Computed values

We ran DFT-r2SCAN on the recoil ejection of HCl from the surface of α-cristobalite SiO2(101) with 4.9 single silanols per nm², then modified (added HCl: 3.7 per nm²) (kick along the outward normal to the group HCl as a whole, which has no covalent bonds to the surface and whose Cl is outermost, 1.63 nm² cell at 0 K) and found that its Cl-H bond length within the group (before the kick) is 1.37 Å, its H-Cl distance at its nearest contact with the surface (before the kick) is 1.89 Å, its total Bader charge of the group before recoil is -0.07 e and its Bader partial charge on the recoil chlorine atom before it is kicked is -0.48 e.